S3Se3Sn2Ti [P3m1, trigonal], Ga_Sn center (site 2 of 2), sublattice concentration 1/8 / r2SCAN+D3(BJ) (remark: doubtful: the moment doesn't fit the electron count, so bands are partly filled on this k-mesh) / net spin moment of the cell: 0.739 μB / largest spin moment on one atom: 0.165 μB
AgLiO6Ta2 [R3, rhombohedral], Mo_Ta center (site 1 of 2), sublattice concentration 1/8 / PBEsol (remark: doubtful) / net spin moment of the cell: 0.333 μB / largest spin moment on one atom: 0.137 μB
beta-Si3N4 [P63/m], C substituting for N (site 2 of 2), 1 in 16 / PBEsol / net spin moment of the cell: 1 μB / largest spin moment on one atom: 0.373 μB
ordered LuTa0.5Nb0.5O4 [P2, monoclinic], Br_O center (site 1 of 4), sublattice concentration 1/16 / r²SCAN / net spin moment of the cell: 1 μB
Al6P2AsSb3 [Pmm2], neutral Al-on-P antisite (site 2 of 2), 24-atom cell / PBEsol (remark: doubtful: the moment doesn't fit the electron count, so bands are partly filled on this k-mesh) / net spin moment of the cell: 0.502 μB / largest spin moment on one atom: 0.072 μB
ordered In0.5Al0.5P0.75As0.25 [Pmm2, orthorhombic], neutral v_P center (site 2 of 2), 32-atom supercell / r²SCAN (remark: doubtful) / net spin moment of the cell: 0.277 μB / largest spin moment on one atom: 0.040 μB
barium titanate [Amm2, orthorhombic], neutral v_O center (site 1 of 2), biaxially strained by -2.4% in the (001) plane, cell of 30 atoms / PBE (remark: doubtful: the moment doesn't fit the electron count, so bands are partly filled on this k-mesh) / net spin moment of the cell: 1.251 μB / largest spin moment on one atom: 0.264 μB
ordered Ga0.5Al0.5P [P3m1, trigonal], neutral v_Ga center, 36-atom supercell / PBE+D3 (remark: doubtful: the moment doesn't fit the electron count, so bands are partly filled on this k-mesh) / net spin moment of the cell: 1.5 μB / largest spin moment on one atom: 0.575 μB
C2Na2Pt [P-3m1, trigonal], neutral v_C center, 30-atom supercell / r2SCAN+rVV10 / net spin moment of the cell: 2 μB / largest spin moment on one atom: 0.680 μB
ordered Hf0.5Ti0.5O2 [Pc, monoclinic], neutral H_i center, 24-atom supercell / r²SCAN / net spin moment of the cell: 1 μB / largest spin moment on one atom: 0.489 μB
kyanite (Al2O5Si) [P-1, triclinic], Pb_Al center (site 3 of 4), sublattice concentration 1/8 / PBEsol+D3 (remark: doubtful) / net spin moment of the cell: 0.500 μB / largest spin moment on one atom: 0.144 μB
LaO6Y3 [P3m1, trigonal], Ca_Y center (site 1 of 3), sublattice concentration 1/12 / PBE / net spin moment of the cell: 0.950 μB / largest spin moment on one atom: 0.173 μB
ordered AlSe0.5S0.5 [P-6m2, hexagonal], Zn_Al center (next to 1 Al and 3 S), sublattice concentration 1/16 / LDA (remark: doubtful) / net spin moment of the cell: 0.000 μB / largest spin moment on one atom: 0.000 μB
ordered Sn1.5GeSi0.5N4 [Imm2, orthorhombic], Bi_Ge center, sublattice concentration 1/4 / r²SCAN (remark: doubtful) / net spin moment of the cell: 0.183 μB / largest spin moment on one atom: 0.032 μB
Cd3Se2Te [P3m1], Sb substituting for Se (site 1 of 4), 25% Sb / PW91 (remark: doubtful) / net spin moment of the cell: 0.168 μB / largest spin moment on one atom: 0.060 μB
ordered Sn0.25Ge0.25Si0.5O2 [Cmm2, orthorhombic], neutral v_Si center (site 2 of 2), 24-atom supercell / mBJ / net spin moment of the cell: 4 μB / largest spin moment on one atom: 0.775 μB
zinc-blende GaSb [F-43m], neutral Ga vacancy, 32-atom cell / HSEsol / net spin moment of the cell: 3 μB / largest spin moment on one atom: 0.196 μB
ordered Sn0.5Ge1.5SiN4 [Pm, monoclinic], neutral v_Ge center (site 3 of 3), 28-atom supercell / PBEsol / net spin moment of the cell: 4 μB / largest spin moment on one atom: 0.672 μB
ordered MgGa1.5Al0.5O4 [Cm, monoclinic], F_O center (site 6 of 6), 6.25% F-doped / r2SCAN0 (remark: doubtful) / net spin moment of the cell: 0.000 μB / largest spin moment on one atom: 0.000 μB
lanthanum yttrium oxide [P3m1, trigonal], Zr_Y center, 25% Zr-doped / PBEsol / net spin moment of the cell: 1 μB / largest spin moment on one atom: 0.094 μB
xenotime-type lanthanum phosphate, N_O center, sublattice concentration 1/24 / PBE / net spin moment of the cell: 1 μB / largest spin moment on one atom: 0.460 μB
ferroelectric lithium tantalate [R3c, rhombohedral], neutral Ta_Li center, 40-atom supercell / PBEsol / net spin moment of the cell: 1.998 μB
germanium nitride [I-43d, cubic], neutral F_i center, 28-atom supercell / LDA / net spin moment of the cell: 1 μB / largest spin moment on one atom: 0.087 μB
ilmenite-type manganese titanate, Sb_Ti center, sublattice concentration 1/8 / LDA / net spin moment of the cell: 1 μB / largest spin moment on one atom: 4.597 μB
ordered Sb2Se1.5Te1.5, Bi_Te center (site 2 of 3) in a sheet, 16.7% Bi-doped / PBE (remark: doubtful: the moment doesn't fit the electron count, so bands are partly filled on this k-mesh) / net spin moment of the cell: 0.773 μB / largest spin moment on one atom: 0.084 μB
hafnium silicate [F-43m, cubic], In_Si center, sublattice concentration 1/4 / LDA / net spin moment of the cell: 0.998 μB / largest spin moment on one atom: 0.100 μB
Ti6CN5 [P2/m], Cr substituting for Ti (site 2 of 4), 1 in 12 / HSEsol / net spin moment of the cell: 2.416 μB / largest spin moment on one atom: 2.337 μB
BaPS3 [P21/c, monoclinic], Ge_P center, 25% Ge-doped / LDA (remark: doubtful) / net spin moment of the cell: 0.001 μB / largest spin moment on one atom: 0.000 μB
wurtzite aluminum nitride [P63mc, hexagonal], neutral v_Al center, biaxially strained by -0.5% in the (0001) plane, cell of 36 atoms / PBEsol / net spin moment of the cell: 3 μB / largest spin moment on one atom: 0.422 μB
LaYAl2O6 [R32], Ti substituting for Y, 1 in 4 / LDA / net spin moment of the cell: 1 μB / largest spin moment on one atom: 1.039 μB
zinc-blende GaAs [F-43m], neutral H interstitial, 32-atom cell / HSE06 (remark: doubtful: the k-mesh, or the interpolation on it, may be too coarse) / net spin moment of the cell: 0.247 μB / largest spin moment on one atom: 0.061 μB
ordered Ga0.75Al0.25N [P-43m, cubic], neutral v_Al center, 32-atom supercell / PBE+D3(BJ) / net spin moment of the cell: 3 μB / largest spin moment on one atom: 0.693 μB